Computed values

Formula & Space group & Method & Result \\
\hline
BaPt$_{2}$BiSb & P2$_{1}$/m, monoclinic & r²SCAN+rVV10 & electronic density of states N(E$_{F}$) with SO coupling 0.49 per eV per atom \\
Sc5Hf5Ge6 & Amm2 & r2SCAN & electronic density of states N(E$_{F}$) with SO coupling 0.40 per eV per atom \\
La$_{2}$YPd$_{4}$Sn$_{3}$ & P$\bar{4}$m2, tetragonal & r2SCAN & electronic density of states N(E$_{F}$) with SO coupling 0.73 per eV per atom \\
MnRhPt2 & Cmmm & r2SCAN & electronic density of states N(E$_{F}$) with SO coupling 0.71 per eV per atom; cohesive energy including spin-orbit coupling 5.12 eV/atom \\
Sr2AuAl6Si4 & R-3m & r2SCAN & electronic density of states N(E$_{F}$) with SO coupling 0.13 per eV per atom \\
RhPtAl$_{2}$ & I4/mmm, tetragonal & r2SCAN & electronic density of states N(E$_{F}$) with SO coupling 0.25 per eV per atom; cohesive energy including spin-orbit coupling 5.46 eV/atom \\
Ni$_{2}$Bi$_{3}$Te & C2/m, monoclinic & r2SCAN & electronic density of states N(E$_{F}$) with SO coupling 0.39 per eV per atom \\
Mg$_{3}$NiRh$_{2}$Sn$_{3}$ & P$\bar{6}$2m, hexagonal & r2SCAN & electronic density of states N(E$_{F}$) with SO coupling 0.38 per eV per atom \\
Mg5Au4Al & P4/mmm & r2SCAN & electronic density of states N(E$_{F}$) with SO coupling 0.30 per eV per atom \\
Tl$_{3}$Mn$_{2}$SbSe$_{6}$ & C2/m, monoclinic & r²SCAN+rVV10 & electronic density of states N(E$_{F}$) with SO coupling 0.33 per eV per atom \\
Y$_{2}$Pt$_{6}$B & Fm$\bar{3}$m, cubic & r2SCAN & electronic density of states N(E$_{F}$) with SO coupling 0.85 per eV per atom; cohesive energy including spin-orbit coupling 6.02 eV/atom \\
BaMg$_{2}$Au$_{4}$Zn & R$\bar{3}$m, rhombohedral & r2SCAN & electronic density of states N(E$_{F}$) with SO coupling 0.39 per eV per atom \\